{"compound": "ZnRuGa", "space_group": "Cmcm", "method": "MACE-MPA-0 (machine-learned potential)", "formation energy [eV per atom]": -0.18}
{"compound": "orthorhombic AgSi2P3", "space_group": "No. 44", "method": "DFT-r2SCAN", "density [g/cm³]": 3.669, "mean distance to the nearest neighbour [Å]": 2.263, "lattice constant a [Å]": 3.695, "lattice constant b [Å]": 11.32, "lattice constant c [Å]": 5.560, "mean distance from the Ag site to its 4 nearest neighbours [Å]": 2.474}
{"compound": "HfTi3Zn4", "space_group": "I4/mmm", "method": "DFT-PBEsol", "formation energy [eV per atom]": -0.19}
{"compound": "rhombohedral GdKO2", "space_group": "No. 166", "method": "DFT-r2SCAN", "remark": "without LO-TO splitting", "highest zone-center phonon frequency [cm⁻¹]": 502}